Calculated properties

According to r2SCAN, BaAg₂Al (space group P6₃/mmc) has a density of states within about 0.2 eV of the Fermi energy of 0.519 states/eV per atom.

According to PBEsol, Ru₂CoCuAl₂ (space group P4/mmm) has a density of states within about 0.2 eV of the Fermi energy of 1.075 states/eV per atom.

According to LDA, Sc₃AsTe (space group P2₁/m) has a density of states within about 0.2 eV of the Fermi energy of 0.884 states/eV per atom.

According to r2SCAN, a (100) slab of ZrTiZnGa (space group I4̄m2) (4.1 Å film) has a density of states within about 0.2 eV of the Fermi energy of 1.817 states/eV per atom.

According to r2SCAN, a (101̄1)-cut slab of VB₂ (about 8 Å thick, with Hf for the outermost V) has a density of states within about 0.2 eV of the Fermi energy of 0.305 states/eV per atom.

According to N12, a (100) slab of CaPdAlSi₂ (space group I4̄m2) (4.1 Å film) has a density of states within about 0.2 eV of the Fermi energy of 0.225 states/eV per atom.

According to PBEsol, the (10-10) surface of ScAl2 (space group P63/mmc) (9.2 Å film) has a density of states within about 0.2 eV of the Fermi energy of 0.809 states/eV per atom.

According to HISS, a (101) slab of V₅Cr₄Ni (space group P4/mmm) (8.5 Å film) has a density of states within about 0.2 eV of the Fermi energy of 0.489 states/eV per atom.

At the r2SCAN+rVV10 level, the (100) surface of Fe2Ge (space group I4/mmm) (7.6 Å film) shows a density of states within about 0.2 eV of the Fermi energy of 0.526 states/eV per atom, a spin polarization around the Fermi energy of -27.38 % and a highest spin moment of any atom of 2.923 μB.

At the r2SCAN-L level, La₂Ag₂O₅ (space group C2/m) shows a density of states within about 0.2 eV of the Fermi energy of 0.281 states/eV per atom.

According to PBEsol, a (100) slab of GdScGe (space group I4/mmm) (6.3 Å film) has a density of states within about 0.2 eV of the Fermi energy of 1.494 states/eV per atom, a spin polarization around the Fermi energy of 0.73 % and a highest spin moment of any atom of 7.249 μB.

According to PBEsol, a (112̄0) slab of VSn₂ (space group P6₄22) (11.3 Å film) (remark: doubtful) has a density of states within about 0.2 eV of the Fermi energy of 0.782 states/eV per atom, a spin polarization around the Fermi energy of 1.22 % and a highest spin moment of any atom of 2.449 μB.

At the HSE06 level, the (100) surface of TaRuCu2 (space group I4/mmm) (9.1 Å film) shows a density of states within about 0.2 eV of the Fermi energy of 0.366 states/eV per atom.

According to LDA, a (112̄0) slab of Nb₄AgSnC₂ (space group P6̄m2) (4.8 Å film) has a density of states within about 0.2 eV of the Fermi energy of 0.730 states/eV per atom.

According to r2SCAN+SOC, a (001) slab of Pt₂Cu (space group I4/mmm) (22.3 Å film) has a density of states within about 0.2 eV of the Fermi energy of 1.088 states/eV per atom.

At the r2SCAN+rVV10 level, a (100) slab of NaNiO₂ (space group Pmmn) (8.4 Å film) shows a density of states within about 0.2 eV of the Fermi energy of 0.306 states/eV per atom, a spin polarization around the Fermi energy of -42.68 % and a highest spin moment of any atom of 1.516 μB.